We ran r2SCAN meta-GGA on P substituting for C in a sheet of CoC4N2H4Cl2 (1 in 8) (remark: doubtful: the run may have ended in a false, metastable or unconverged electronic or spin state) and found that its net spin magnetic moment per cell is 3 μ_B and its maximum local spin moment is 1.112 μ_B.
We ran MGGAC on Ru substituting for Ag (site 2 of 2) in Ag2ZnSiO4 (Pc) (12.5% Ru) and found that its net spin magnetic moment per cell is 3.004 μ_B and its maximum local spin moment is 2.678 μ_B.
We ran DFT (PBEsol) on an In_Ge center in orthorhombic perovskite ZnGeO3 (1 in 8) (remark: doubtful: the moment doesn't fit the electron count, so bands are partly filled on this k-mesh) and found that its net spin magnetic moment per cell is 0.749 μ_B and its maximum local spin moment is 0.053 μ_B.
When Pt substituting for Hg in zinc-blende HgSe (F-43m) (1 in 16) is calculated with MS0 (remark: doubtful: the moment doesn't fit the electron count, so bands are partly filled on this k-mesh), the net spin magnetic moment per cell is 0.942 μ_B and the maximum local spin moment is 0.330 μ_B.
We ran r2SCAN meta-GGA on a Nb_Mg center in antifluorite Mg2C (1 in 32) (remark: doubtful: the moment doesn't fit the electron count, so bands are partly filled on this k-mesh) and found that its net spin magnetic moment per cell is 2.778 μ_B and its maximum local spin moment is 0.966 μ_B.
We ran r2SCAN meta-GGA on a Li_Hf^× center in Cs2Li2HfSe4 (C222, #21) (36-atom cell) and found that its net spin magnetic moment per cell is 3 μ_B and its maximum local spin moment is 0.497 μ_B.
We ran rVV10 on a V_Al^× center in AlAsSe3 (C2/m, #12) (30-atom cell) and found that its net spin magnetic moment per cell is 0.999 μ_B and its maximum local spin moment is 0.203 μ_B.
When a V_Al^× center in Ti2AgAl3 (R-3m, #166) (24-atom cell) is calculated with DFT (PBEsol) (remark: doubtful), the net spin magnetic moment per cell is 5.751 μ_B and the maximum local spin moment is 0.664 μ_B.
We ran WC on a V_In^× center (site 2 of 2) in ScInO3 (R3, #146) (40-atom cell) and found that its net spin magnetic moment per cell is 3 μ_B and its maximum local spin moment is 0.720 μ_B.
We ran r²SCAN+rVV10 on Rh substituting for Se in beta-GaSe (P63/mmc) (1 in 16) (remark: doubtful: the moment doesn't fit the electron count, so bands are partly filled on this k-mesh) and found that its net spin magnetic moment per cell is 0.556 μ_B and its maximum local spin moment is 0.039 μ_B.
When a neutral Fe-on-Mo antisite in CsFeMo2O8 (P-3) (36-atom cell) is calculated with r2SCAN meta-GGA (remark: not the ground state), the net spin magnetic moment per cell is 17 μ_B and the maximum local spin moment is 4.026 μ_B.
We ran r²SCAN+rVV10 on a Te_I^× center in Cs2TeCl4I2 (I4/m, #87) (36-atom cell) and found that its net spin magnetic moment per cell is 1 μ_B and its maximum local spin moment is 0.565 μ_B.
When a Bi_Hf center (site 2 of 2) in HfSnO4 (Pmmm, #47) (1 in 4) is calculated with TM (remark: doubtful), the net spin magnetic moment per cell is 0.449 μ_B and the maximum local spin moment is 0.097 μ_B.
When a Ni_Ag center (site 2 of 2) in Ag2GaBO4 (I-4, #82) (25% Ni) is calculated with TASK, the net spin magnetic moment per cell is 1 μ_B and the maximum local spin moment is 1.048 μ_B.
When a H_O center (site 3 of 7) in Al2Ti2GeO9 (C2/m, #12) (1 in 18) is calculated with DFT-LDA (remark: doubtful), the net spin magnetic moment per cell is 0.500 μ_B and the maximum local spin moment is 0.192 μ_B.
When a neutral Ba vacancy (site 2 of 2) in Ba6PtS5 (C2/m) (36-atom cell) is calculated with SOGGA, the net spin magnetic moment per cell is 1.999 μ_B and the maximum local spin moment is 0.395 μ_B.
When La substituting for Sr (15-fold site) in Sr2GeO4 (Ama2) (1 in 8) is calculated with DFT (PBEsol), the net spin magnetic moment per cell is 1 μ_B and the maximum local spin moment is 0.156 μ_B.
We ran PBE0 on a K_Ba center (site 2 of 2) in Ba4CoTaO8 (Cmmm, #65) (1 in 12) (remark: doubtful: the run may have ended in a false, metastable or unconverged electronic or spin state) and found that its net spin magnetic moment per cell is 7 μ_B and its maximum local spin moment is 2.261 μ_B.
When As substituting for Si (site 2 of 4) in SnSi2 (P2/m) (1 in 16) is calculated with GAM (remark: doubtful), the net spin magnetic moment per cell is 0.258 μ_B and the maximum local spin moment is 0.036 μ_B.
We ran WC on a Ga_C center (site 1 of 2) in K3ReC4N4O2 (P-1, #2) (1 in 8) and found that its net spin magnetic moment per cell is 1 μ_B and its maximum local spin moment is 0.884 μ_B.
We ran r2SCAN meta-GGA on an Au_Mg center in MgZn2Se2Te (Imm2, #44) (1 in 5) and found that its net spin magnetic moment per cell is 1 μ_B and its maximum local spin moment is 0.193 μ_B.
When a Ta_Zn center in ZnTe (P6_422, #181) (1 in 12) is calculated with DFT-LDA (remark: doubtful: the moment doesn't fit the electron count, so bands are partly filled on this k-mesh), the net spin magnetic moment per cell is 0.670 μ_B and the maximum local spin moment is 0.376 μ_B.
When Sn substituting for Ga (site 1 of 2) in FeIr4ZnGa2 (P4/mmm) (1 in 8) is calculated with DFT (PBEsol), the net spin magnetic moment per cell is 17.29 μ_B and the maximum local spin moment is 3.197 μ_B.
We ran r2SCAN meta-GGA on a Mg_Mn center (next to 6 Al and 6 Mn) in γ2-Mn5Al8 (R3m, #160) (1 in 10) (remark: doubtful) and found that its net spin magnetic moment per cell is 26.17 μ_B.
We ran DFT (PBEsol) on Nb substituting for Hf in Sr2HfSnO6 (P21/c) (1 in 4) and found that its net spin magnetic moment per cell is 1 μ_B and its maximum local spin moment is 0.466 μ_B.
We ran r²SCAN+SOC on a N_O center (site 1 of 3) in SrAl2O4 (Ama2, #40) (12.5% N) and found that its net spin magnetic moment per cell is 1 μ_B, its maximum local spin moment is 0.545 μ_B and its maximum absolute m_orb over all atomic sites is 0.000 μ_B.
We ran TASK on Au substituting for Nb in GdNbO4 (C2/c) (1 in 4) and found that its net spin magnetic moment per cell is 28 μ_B and its maximum local spin moment is 6.748 μ_B.
We ran DFT-LDA on a Sb_Te center (5-fold site) in beta-TeI (1 in 12) and found that its net spin magnetic moment per cell is 1 μ_B and its maximum local spin moment is 0.464 μ_B.
When an Ir_Zr center in reidite (ZrSiO4) (1 in 8) is calculated with TM, the net spin magnetic moment per cell is 1 μ_B and the maximum local spin moment is 0.662 μ_B.
We ran r2SCAN meta-GGA on a P_N center in MnCN2 (R-3m, #166) (1 in 16) and found that its net spin magnetic moment per cell is 0.000 μ_B and its maximum local spin moment is 4.380 μ_B.
When a V_Mg^× center (4-fold site) in Mg3BN3 (P4/mmm, #123) (56-atom cell) is calculated with EV93, the net spin magnetic moment per cell is 2.001 μ_B and the maximum local spin moment is 0.235 μ_B.
When a Bi_Mg center in MgAu2F8 (P2_1/c, #14) (1 in 4) is calculated with r²SCAN+D4, the net spin magnetic moment per cell is 1 μ_B and the maximum local spin moment is 0.616 μ_B.